First-principles data

Task: estimate the DFT-PBE result for a Nb$_3$Ta(110) slab in Fm$\bar{3}$m, cubic (7.0 Å film).
Answer: mean density of states in a window of roughly ±0.2 eV centred on E$_F$ 1.394 states/eV per atom